| formula | space group | system | method | remark | result |
|---|---|---|---|---|---|
| Li1 Se2 V1 | R3m | under biaxial strain of +1.5% in the (0001) plane, other dimensions fixed | DFT (r2SCAN) | - | direction-averaged hole mass m_h (harmonic mean) 1.226 m_0; ΔE vs. the undeformed cell 4.495 meV atom⁻¹; average in-plane stress (σ_xx + σ_yy)/2 (tensile > 0) 2.747 GPa |
| In6S7 | P21/m | -1.5% biaxial strain in the (001) plane | DFT-PBEsol | doubtful: the gap is so narrow that the bands may be inverted | direction-averaged hole mass m_h (harmonic mean) 0.415 m_0 |
| Ag2 Mg1 Si1 Te4 | I-42m | - | hybrid DFT (HSE06) | - | E_form -0.4 eV per atom |
| FePt8 | I4/mmm | - | SOGGA | - | net spin moment 0.5 Bohr magnetons per atom |
| Cu1 Ir1 Mo4 Ta1 W1 | Pmm2 | - | hybrid DFT (HSE06) | - | volume per atom 15 Å3/atom |
| Co1 P2 W1 | P63/mmc | - | hybrid DFT (HSE06) | - | volume per atom 13 Å3/atom |
| Ge3 Hf1 Nb2 Si3 | C2 | - | hybrid DFT (HSE06) | - | N(E) within ~0.2 eV of E_F 0.187 states/eV per atom |
| Br3 Co1 Cs1 | Pm-3m | - | WC | not the ground state | N(E) within ~0.4 eV of E_F 0.950 states/eV per atom; near-E_F spin polarization -77.98 %; maximum spin magnetic moment on a single atom 2.376 μ_B |
| Ag3 Au4 Cd1 In1 | P-1 | ordered, space group P-1, 67% unlike pairs | DFT-PBEsol | - | theoretical density 14.11 g/cm^3; ⟨d_NN⟩ 2.886 Å; unit-cell edge length a 5.032 Å; b-axis length 7.722 Å; cell length c 8.768 Å |
| Zr2FeGaC | P4/mmm | - | PET-OMat-S (machine-learned potential) | not the ground state | elastic tensor component C44 56.80 GPa; Hill-averaged Poisson ratio 0.336; aggregate compressional wave velocity V_P 5.508 km/s; transverse elastic wave velocity in the polycrystal 2.738 km/s; elastic-constant Debye temperature T_D 365.4 K |
| La2NiCuSi4 | Amm2 | - | MACE-MPA-0 (machine-learned potential) | - | K_0 91 GPa |
| C2CuN2Se2 | P21/c | on the lattice of C2HgN2Se2 | DFT (r2SCAN) | - | net spin moment 0.1 Bohr magnetons per atom |
| Ge3 V5 | P63/mcm | +2% [1-100] uniaxial strain | DFT-PBEsol | doubtful: this method may have relaxed the cell to another structure than the given one | net spin moment 0.0 Bohr magnetons per atom |
| In3 Ni5 | Cmmm | (010)-plane biaxial strain: +1.6% | hybrid DFT (HSE06) | - | ΔE vs. the undeformed cell 3.348 meV atom⁻¹; average in-plane stress (σ_xx + σ_yy)/2 (tensile > 0) 2.389 GPa |
| germanium ditelluride (GeTe2) | Pa-3 | - | DFT (LDA) | doubtful | N(E) within ~0.4 eV of E_F 0.457 states/eV per atom |
| Co2 Mn2 Ni3 | Cmmm | - | DFT-PBEsol | not the ground state | N(E) within ~0.2 eV of E_F 1.219 states/eV per atom; near-E_F spin polarization 13.21 %; maximum spin magnetic moment on a single atom 1.650 μ_B |